Relaxed structures from a DFT study of the gas-phase protolysis Pt(CH3)(NH2)(cod) + NH3 → Pt(NH2)2(cod) + CH4; cod: 1,5-cyclooctadiene

They can include metastable forms and fragments. Learned potentials proposed many of the starting structures.

A free molecule (9 C, 17 H, 1 N and 1 Pt atoms, singlet), relaxed in ωB97X-D3(BJ):
28
pbc="F F F"
Pt -0.792 0.251 -0.739
C -2.207 1.732 -0.839
H -3.155 1.327 -1.227
H -2.406 2.2 0.14
H -1.864 2.52 -1.53
C 0.188 -1.731 -0.353
H -0.327 -2.393 -1.055
C 1.162 -0.895 -0.864
H 1.349 -0.943 -1.942
C 2.216 -0.183 -0.031
H 3.147 -0.131 -0.614
H 2.451 -0.791 0.854
C 1.801 1.242 0.379
H 2.044 1.934 -0.443
H 2.392 1.578 1.251
C 0.318 1.392 0.66
H -0.041 2.426 0.61
C -0.481 0.475 1.371
H -1.414 0.864 1.792
C 0.049 -0.796 2.028
H 1.086 -0.637 2.359
H -0.527 -0.989 2.945
C -0.054 -2.028 1.112
H -1.069 -2.447 1.191
H 0.635 -2.824 1.451
N -1.51 -0.416 -2.447
H -2.102 0.193 -2.994
H -0.893 -0.93 -3.062

A free molecule (8 C, 16 H, 2 N and 1 Pt atoms, singlet), relaxed in ωB97X-D3(BJ):
27
pbc="F F F"
Pt 0.873 0.427 0.711
C -0.021 -1.526 0.381
H 0.355 -2.172 1.182
C 0.867 -1.223 -0.658
H 1.872 -1.652 -0.597
C 0.481 -0.711 -2.032
H 1.396 -0.307 -2.492
H 0.157 -1.552 -2.673
C -0.59 0.393 -1.996
H -1.602 -0.038 -2.028
H -0.501 1.011 -2.902
C -0.46 1.291 -0.773
H -0.083 2.301 -0.963
C -1.148 1.085 0.43
H -1.265 1.949 1.092
C -2.08 -0.072 0.731
H -2.218 -0.097 1.823
H -3.078 0.122 0.297
C -1.537 -1.434 0.264
H -1.99 -2.23 0.874
H -1.839 -1.644 -0.772
N 1.311 2.162 1.572
H 1.007 2.979 1.055
H 2.305 2.267 1.741
N 2.525 -0.284 1.551
H 2.777 0.22 2.393
H 2.486 -1.268 1.79
